First-principles data

When tricarbonyl(cycloheptatriene)molybdenum adsorbed on a full inhibitor layer of trimethoxy(propyl)silane (bound by Si(nPr)(OMe)3 → SiC5H13O2* + CH2O* + ½ H2; 2.0 per nm²), less one molecule per cell, on Mo (110), bare (10 Pa gas pressure, 1.54 nm² cell) is calculated with transition-state theory on r2SCAN+rVV10 (remark: not checked against measurements; a structure isn't fully relaxed; with estimated vibrations), the log10 θ_mol,eq (fractional, non-reactive) at 250 °C is 0.0. When the gas-phase reaction NHNH → NHN + H is calculated with ωB97M-V//PBE0-D3(BJ) (remark: not checked against measurements), the ΔH_298K of reaction is 263.2 kJ mol⁻¹. When the surface reaction CHCHCHCHCHCO(ads) + O(ads) → CCHCHCHCHCO(ads) + OH(ads) on Rh(111) is calculated with optB88-vdW//rev-vdW-DF2 (remark: not checked against measurements), the reaction energy with each species adsorbed separately is 0.08 eV. We ran r2SCAN+rVV10 on rescaled r2SCAN geometries on N trapped at a vacancy of Ni in Ni3Si [Pm-3m] (N next to 5 Ni, including the vacancy's formation, N taken from NH3 with release of H2, removed Ni referred to the pure element) (remark: not checked against measurements) and found that its solution energy without ZPE correction is 3.66 eV and its solution energy with zero-point vibrational energy (ZPVE) evaluated at the r2SCAN level is 3.26 eV. When the band of the Si-H stretch of SiH bonded to Ru and three Si (one mode per cell) at the reacting site after the step Si-H* + RuCp2 → Si-Ru(C5H5)* + CpH on (2×1)-reconstructed Si(100) surface with each dimer atom capped by a single H (lateral cell size 1.2 nm²) is calculated with r2SCAN+rVV10 (remark: not checked against measurements; this method's intensities are noisy on Si and Ge, and weak ones by twofold or more; the product may have lower forms), the infrared intensity per cell for polarization perpendicular to the surface is 13 km/mol. When the point defect Ni_Si in PtSi [Pnma] is calculated with PBEsol (remark: the crystal distorts easily, so it may depend on the cell), the relaxation volume in a 192-site supercell is -4.2 Å3, the nearest defect atom–Si distance is 2.40 Å, the off-centre displacement of the Ni defect atom from its site is 0.18 Å and the Bader charge of the Ni defect atom is 0.02 e. When the reaction [C6H13S]* + MoO2Cl2 → Cl* + [C6H13S]MoO2Cl at a full inhibitor layer of hexanethiol (bound by HexSH → C6H13S* + ½ H2; 5.6 per nm²) on clean TiN(100) surface (lateral cell area: 1.78 nm²) is calculated with rev-vdW-DF2//r2SCAN+rVV10 (remark: not checked against measurements; other bonds change too), the reaction energy between isolated reactants and isolated products is 1.21 eV. When the transition state in the aqueous oxidation of the Ge-H bond of GeH(GeH3)2-H (a cluster model of germanium) by H2O2 (3 further explicit waters, etchant at 1 mol/L, one-step oxidation; at this point: Ge-O forms, H-O forms, Ge-H breaks, O-O breaks and 4 H transfers) is calculated with ωB97M-V/SMD//B3LYP-D4 (remark: probably too high, as this functional overestimates saddles with a long O-O bond), the WBI of the Ge–H bond to the leaving group is 0.61, the IAO partial charge of the central Ge is 0.20 e, the leaving-hydrogen IAO charge is 0.05 e and the WBI of the forming Ge–O bond is 0.12. We ran r²SCAN on a nearest-neighbor H_i–O_i pair in ferroelectric orthorhombic HfO2 (charge +1, at a 3-fold site of O, C1 symmetry, local vibrational mode: the 3rd highest of 4, a bend or wag of H across its bond to O) (remark: the structure may be metastable in r2SCAN) and found that its change in harmonic vibrational frequency on ¹⁸O labelling of one ¹⁶O lying 0.97 Å from the H of the defect is -2.9 1/cm. We ran RPBE on r2SCAN geometries on the point defect Ni_Ti in N2TaTi [I41/amd] (alloy with ordered site occupancies) (remark: not checked against measurements) and found that its Ni impurity formation energy, referenced to bulk Ni and bulk Ti is 3.26 eV. We ran LAK on r2SCAN geometries on an O atom (bonded to 2 In and 2 Zn at 1.98 to 2.20 Å) in amorphous In-Ga-Zn oxide (In:Ga:Zn = 5:1:3) (defect-free, quenched sample 1) (remark: such values missed their lab check; a learned potential made the glass) and found that its ¹⁷O C_Q is 2.28 MHz. We ran r2SCAN-D4/SMD//B3LYP-D4 on the aqueous cleavage of the Si-N bond of Si(OH)3-NH2 (a cluster model of silicon nitride) by water (helped by H3PO4) (3 further explicit waters, etchant at 1 mol/L, associative path) (remark: this method missed its lab check; the change with temperature is unreliable; ωB97M-V's Si-N barriers are far below those from measured etch rates) and found that its log10(k_Eyring/s⁻¹) per bond at 80 °C with 1 mol/L etchant is 5.9 and its log10(k_Eyring/s⁻¹) per bond at 160 °C with 1 mol/L etchant is 7.2.